According to ωB97M-V//r2SCAN+rVV10, the reaction SiH2Cl2 → SiH2Cl* + Cl* on amorphous Al2O3 with 7.2 OH per nm² (1.11 nm² cell) (remark: not checked against measurements; a product has no bond to the surface, and might desorb; one patch of a glass that a learned potential made; other bonds change too; the slab has a lower form) has an energy of the adsorbed products relative to the separated reactants of -1.04 eV.
According to ωB97M-V//r2SCAN+rVV10 with a CCSD(T) cluster correction, the reaction Si-H* + SiH3(NSi2H6) → Si-NSi2H6* + SiH4 on Si(100)-(2×1), with one H on each dimer atom (1.18 nm² cell) (remark: r2SCAN+rVV10 missed its lab check on barriers; the saddle covers only part of the step) has an apparent activation energy relative to the separated reactants of 1.27 eV.